DFT results

## CuAuGa2O4 (P-6m2)
r²SCAN results
strongest Raman line: 671 cm-1
strongest Raman line percent of area: 68
strongest Raman line efficiency: 210 ×10⁻⁹ per cm per sr
total Raman efficiency: 300 ×10⁻⁹ per cm per sr
mean electronic permittivity: 6.48

## PNF2 (Cmc2_1)
r2SCAN+rVV10 results
vibrational free energy (50 K): 94 meV/atom
vibrational free energy (100 K): 91 meV/atom
vibrational free energy (200 K): 79 meV/atom
vibrational free energy (298 K): 62 meV/atom
vibrational free energy (600 K): -24 meV/atom
vibrational free energy (1000 K): -187 meV/atom

## MgAl2Te2Se2 (P1), evaluated at temperature T = 600 K
r2SCAN+rVV10 results
lattice thermal conductivity: 3.0 W/(m K)
isotopically pure lattice thermal conductivity: 3.0 W/(m K)
lattice thermal conductivity in 100 nm grains: 2.0 W/(m K)
lattice thermal diffusivity: 2.1 mm²/s
isochoric heat capacity: 1.41 MJ/(m³ K)
heat capacity weighted anharmonic linewidth percent of frequency: 2.2

## samarium ferroborate (R32)
r2SCAN+U and HSE06 results
highest polar longitudinal frequency: 1427 cm-1

## C6H4Cl2N2Ni (Pnma)
r2SCAN+rVV10 results
remark: has imaginary modes; without LO-TO splitting
top optical phonon: 3219 cm⁻¹

## Ca3Lu4O9 (R3)
HSE06 results
electronic permittivity: 3.49
refractive index: 1.87
birefringence: 0.013
reflectance below the gap: 0.091
electronic polarisability: 24.9 Å³ per formula unit

## Ag3MoO3F3 (R3)
r²SCAN results
largest longitudinal e: 0.27 C/m²
largest longitudinal d: 11.8 pC/N
size of hydrostatic d: 3.0 pC/N
largest longitudinal g: 77.5 mV m/N
largest thickness coupling k2: 0.6 %
largest clamped film e31f: 0.47 C/m²

## Sr3LaTa3O12 (R3m)
r²SCAN results
mean electronic permittivity: 4.55

## half-Heusler TiPdSn, holes
HSE06 + spin-orbit coupling results
highest power factor over relaxation time (300 K): 17 ×10¹⁰ W/(m K² s)
highest power factor over relaxation time (600 K): 49 ×10¹⁰ W/(m K² s)
highest power factor over relaxation time (900 K): 82 ×10¹⁰ W/(m K² s)

## C15 CaNi2 (Fd-3m)
r²SCAN results
highest phonon frequency: 259 cm-1
mean phonon frequency: 171 cm-1
Debye temperature of the mean phonon frequency: 328 K
widest phonon gap: 0 cm-1
zero point energy: 31.8 meV/atom
isochoric specific heat at 298 K: 0.447 J/(g K)

## barium metasilicate (C2/c), holes
r2SCAN + spin-orbit coupling results
remark: The holes are so heavy that they may hop rather than move in bands, which the calculation assumes
Seebeck coefficient at 600 K (doping 1e+18 per cm³): 794 μV/K
Seebeck coefficient at 600 K (doping 1e+19 per cm³): 596 μV/K
Seebeck coefficient at 600 K (doping 1e+20 per cm³): 397 μV/K
Seebeck coefficient at 600 K (doping 1e+21 per cm³): 204 μV/K

## LaRu2Si2 (I4/mmm)
r²SCAN results
rms displacement at 298 K (La, c): 0.076 Å
rms displacement at 298 K (La, perpendicular to c): 0.075 Å
rms displacement at 298 K (Ru, c): 0.072 Å
rms displacement at 298 K (Ru, perpendicular to c): 0.055 Å
rms displacement at 298 K (Si, c): 0.081 Å
rms displacement at 298 K (Si, perpendicular to c): 0.064 Å

## Nb2PdSe2S4 (C2/m), evaluated at temperature T = 600 K
r2SCAN+rVV10 results
lattice thermal conductivity: 7.2 W/(m K)
isotopically pure lattice thermal conductivity: 7.3 W/(m K)
lattice thermal conductivity in 100 nm grains: 4.9 W/(m K)
lattice thermal diffusivity: 3.7 mm²/s
isochoric heat capacity: 1.98 MJ/(m³ K)
heat capacity weighted anharmonic linewidth percent of frequency: 1.8

## La2ZnRuO6 (R-3)
r2SCAN and HSE06 results
highest polar longitudinal frequency: 685 cm-1

## KSc5S8 (C2/m)
r²SCAN results
remark: has imaginary modes
most imaginary phonon frequency: -46 cm-1
highest phonon frequency: 408 cm-1
highest longitudinal phonon frequency at gamma: 408 cm-1

## Cu2MgSiSeS3 (Cm), holes
r2SCAN + spin-orbit coupling results
Seebeck coefficient at 600 K (doping 1e+18 per cm³): 744 μV/K
Seebeck coefficient at 600 K (doping 1e+19 per cm³): 546 μV/K
Seebeck coefficient at 600 K (doping 1e+20 per cm³): 352 μV/K
Seebeck coefficient at 600 K (doping 1e+21 per cm³): 182 μV/K

## KHAs2O6 (P2_1/c)
r²SCAN results
static permittivity: 6.6

## Li8PuO6 (R-3), evaluated at temperature T = 300 K
r²SCAN results
frequency below which heat is carried in 100 nm grains (50%): 67 cm-1
frequency below which heat is carried in 100 nm grains (90%): 223 cm-1

## delta-yttrium disilicate (Pnma), holes
HSE06 + spin-orbit coupling results
Seebeck coefficient at 300 K (doping 1e+18 per cm³): 703 μV/K
Seebeck coefficient at 300 K (doping 1e+19 per cm³): 505 μV/K
Seebeck coefficient at 300 K (doping 1e+20 per cm³): 307 μV/K
Seebeck coefficient at 300 K (doping 1e+21 per cm³): 113 μV/K

## Cs2Zr(IO3)6 (R-3), evaluated at temperature T = 300 K
r²SCAN results
median free path (heat carriers): 14 nm
median speed (heat carriers): 1.8 km/s
median lifetime (heat carriers): 7.6 ps

## YCuMgSe3 (P2_1/m), n-type conduction
r2SCAN + spin-orbit coupling results
remark: The undoped crystal's own electrons and holes change the coefficient by 10 μV/K or more up to 10¹⁸ per cm³ at 900 K, and the second set's often at heavier doping and lower temperature too. Those values hang on the gap, and on giving electrons and holes the same relaxation time. r2SCAN usually makes a gap too narrow. HSE06 gives these bands a gap of 1.54 eV
highest power factor over relaxation time (with a coefficient of at least 100 microvolt per K, 900 K): 16 ×10¹⁰ W/(m K² s)

## strontium diselenite (P-1), holes
r2SCAN + spin-orbit coupling results
remark: The holes are so heavy that they may hop rather than move in bands, which the calculation assumes
Seebeck coefficient at 900 K (doping 1e+18 per cm³): 778 μV/K
Seebeck coefficient at 900 K (doping 1e+19 per cm³): 579 μV/K
Seebeck coefficient at 900 K (doping 1e+20 per cm³): 381 μV/K
Seebeck coefficient at 900 K (doping 1e+21 per cm³): 183 μV/K

## Ho3Ag4Sn4 (Immm)
r²SCAN results
remark: has imaginary modes; without LO-TO splitting
top optical phonon: 188 cm⁻¹

## SrAl2S4 (Cccm)
r²SCAN results
calculated band gap: 4.36 eV

## manganese(II) hydrogen sulfate (P2_1/c)
r2SCAN+U and HSE06 results
static permittivity: 5.2

## cadmium diphosphide (Pna2_1)
r²SCAN results
band edge's slope at 300 K (conduction edge at a fixed lattice): -0.25 meV/K
band edge's zero point shift (conduction edge at a fixed lattice): -45 meV
band edge's shift at 300 K (conduction edge at a fixed lattice): -98 meV

## AgCuZrTe3 (C2/m), holes
HSE06 + spin-orbit coupling results
Seebeck coefficient at 300 K (doping 1e+18 per cm³): 398 μV/K
Seebeck coefficient at 300 K (doping 1e+19 per cm³): 210 μV/K
Seebeck coefficient at 300 K (doping 1e+20 per cm³): 77 μV/K
Seebeck coefficient at 300 K (doping 1e+21 per cm³): 30 μV/K

## CoSb2O4 (P4_2/m), evaluated at temperature T = 600 K
r2SCAN+U results
lattice thermal conductivity within one 100 nm grain (a): 1.2 W/(m K)
lattice thermal conductivity within one 100 nm grain (b): 1.2 W/(m K)
lattice thermal conductivity within one 100 nm grain (c): 1.5 W/(m K)

## C8HCsN4O2 (P-1)
HSE06 results
electronic permittivity: 2.95
refractive index: 1.72
birefringence: 0.483
reflectance below the gap: 0.070
electronic polarisability: 21.3 Å³ per formula unit

## CuMnO2 (C2/m), Cu 2p3/2 core level
r2SCAN+U results
binding energy from the valence band top: 935.26 eV

## scandium vanadate (P2/c), evaluated at temperature T = 300 K
r²SCAN results
frequency below which heat is carried in 100 nm grains (50%): 146 cm-1
frequency below which heat is carried in 100 nm grains (90%): 507 cm-1

## HgZnS2 (I-42d)
r2SCAN + spin-orbit coupling results
remark: The undoped crystal's own electrons and holes change the coefficient by 10 μV/K or more up to 10¹⁸ per cm³ at 900 K, and the second set's often at heavier doping and lower temperature too. Those values hang on the gap, and on giving electrons and holes the same relaxation time. r2SCAN usually makes a gap too narrow. HSE06 gives these bands a gap of 1.62 eV
undoped carriers of each sign (600 K): 1.6e+15 per cm³
undoped carriers of each sign (900 K): 8e+16 per cm³